{"compound": "β-Si3N4", "space_group": "P63/m", "system": "B on Si's site next to P on Si's site, charge -1, spin 1/2, about C1 symmetry, nucleus: N with 1 P at 1.71 Å and 2 Si at 1.74 to 1.75 Å, 1.71 Å from the atom with the most spin", "method": "HSE06", "remark": "this charge is never the stable one", "net p-electron spin within the atom's projector augmented-wave sphere [electrons]": 0.023}
{"compound": "monoclinic ZrO2", "space_group": "P2_1/c", "system": "substitutional As impurity at the Zr site, charge 0, spin 1/2, about C1 symmetry, nucleus: O with 3 Zr at 2.09 to 2.21 Å, 2.51 Å from the atom with the most spin", "method": "HSE06", "remark": "this charge is never the stable one", "net p-electron spin within the atom's projector augmented-wave sphere [electrons]": 0.032}
{"compound": "o-HfO2", "space_group": "Pca2_1", "system": "oxygen divacancy, charge +1, spin 1/2, on the O site with 3 Hf at a mean 2.10 Å and the O site with 4 Hf at a mean 2.18 Å, about C1 symmetry, nucleus: O with 4 Hf at 2.12 to 2.29 Å, 2.12 Å from the atom with the most spin", "method": "HSE06", "remark": "the electron may be partly the host's own", "net p-electron spin within the atom's projector augmented-wave sphere [electrons]": 0.008}
{"compound": "GaN", "system": "substitutional Li impurity at the Ga site, charge +1, spin 3/2, about Cs symmetry, nucleus: N with 3 Ga at 1.95 Å and 1 Li at 2.20 Å, with the most spin, mean of 3 alike", "method": "HSE06", "remark": "a lower, rearranged state exists; the ground state is unsure", "net p-electron spin within the atom's projector augmented-wave sphere [electrons]": 0.481}
{"compound": "low quartz (SiO2)", "system": "substitutional F impurity at the O site paired with a substitutional Mg impurity at the Si site, charge 0, spin 1/2, about C1 symmetry, nucleus: O with 1 Si at 1.67 Å and 1 Mg at 1.99 Å, with the most spin", "method": "HSE06", "remark": "HSE06, which gave the structure, may spread the hole too far", "net p-electron spin within the atom's projector augmented-wave sphere [electrons]": 0.672}
{"compound": "theta-Al2O3", "system": "aluminum–oxygen divacancy, charge +2, spin 3/2, on the Al site with 4 O at a mean 1.77 Å and the O site with 3 Al at a mean 1.83 Å, about Cs symmetry, nucleus: O with 3 Al at 1.80 to 1.94 Å, 2.98 Å from the atom with the most spin, mean of 2 alike", "method": "HSE06", "remark": "the ground state is unsure", "net p-electron spin within the atom's projector augmented-wave sphere [electrons]": 0.428}
{"compound": "InGaZnO4", "space_group": "P2/m", "system": "substitutional Si impurity at the Ga site paired with a Zn antisite on the Ga site, Ga and Zn ordered in rows, charge +1, spin 1/2, about C1 symmetry, nucleus: O with 1 Ga at 1.94 Å and 2 Zn at 2.06 to 2.15 Å, with the most spin", "method": "HSE06", "net p-electron spin within the atom's projector augmented-wave sphere [electrons]": 0.649}
{"compound": "ZnO", "system": "substitutional Se impurity at the O site, charge +1, spin 1/2, about C1 symmetry, nucleus: O with 4 Zn at 1.95 to 1.99 Å, 3.29 Å from the atom with the most spin", "method": "HSE06", "net p-electron spin within the atom's projector augmented-wave sphere [electrons]": 0.038}
{"compound": "ordered Hf0.5Zr0.5O2", "space_group": "Pc", "system": "substitutional Al impurity at the Hf site paired with an O vacancy, polar orthorhombic phase, Hf and Zr in alternate (001) planes, charge 0, spin 1/2, on the O site with 2 Hf and 2 Zr at a mean 2.19 Å, about C1 symmetry, nucleus: O with 1 Al at 2.01 Å, 2 Zr at 2.19 to 2.46 Å and 1 Hf at 2.21 Å, 2.21 Å from the atom with the most spin", "method": "HSE06", "net p-electron spin within the atom's projector augmented-wave sphere [electrons]": 0.008}